| Formula | Symmetry | Theory | Result |
|---|---|---|---|
| calcium iron molybdenum oxide (Ca3Fe4Mo6O24) | No. 2 | r2SCAN+U | electron density of states mass 7.0 m_e; effective density of conduction states at 300 K 4.6e+20 per cm³; distance to the next conduction band of its spin 0.02 eV; distance to the conduction bottom of the other spin 0.01 eV; hole mass 5.2 m_e; hole density of states mass 2.9 m_e |
| RbH2PO4·H2O | No. 14 | r2SCAN meta-GGA | electron density of states mass 0.51 m_e; effective density of conduction states at 300 K 9e+18 per cm³; distance to the next conduction band 1.85 eV; hole mass 44 m_e; hole density of states mass 20 m_e; effective density of valence states at 300 K 2.3e+21 per cm³ |
| Eu4Na5Si4O16F | No. 82 | r2SCAN meta-GGA | electron density of states mass 12 m_e; effective density of conduction states at 300 K 1e+21 per cm³; distance to the next conduction band of its spin 0.00 eV; distance to the conduction bottom of the other spin 3.87 eV; hole mass 25 m_e; hole density of states mass 10 m_e |
| C4H12O3P2 | C2/c | r2SCAN+rVV10 | electron density of states mass 0.61 m_e; effective density of conduction states at 300 K 1.2e+19 per cm³; distance to the next conduction band 0.38 eV; hole mass 9.5 m_e; hole density of states mass 13 m_e; effective density of valence states at 300 K 1.1e+21 per cm³ |